CuAu-I ordered InGaAs<sub>2</sub>, Sn–Zn complex (Sn<sub>In</sub>–Zn<sub>Ga</sub>), modeled as an ordered alloy / r2SCAN meta-GGA / E<sub>b</sub> ((Sn<sub>In</sub>–Zn<sub>Ga</sub>)<sup>×</sup> from Sn<sub>In</sub><sup>•</sup> + Zn<sub>Ga</sub>′, positive means attraction): 0.27 eV
cubic diindium trioxide, Ge–W complex (Ge<sub>In</sub>–W<sub>In</sub>) / r2SCAN meta-GGA / E<sub>b</sub> ((Ge<sub>In</sub>–W<sub>In</sub>)<sup>••••</sup> from Ge<sub>In</sub><sup>•</sup> + W<sub>In</sub><sup>•••</sup>, positive means attraction): -0.77 eV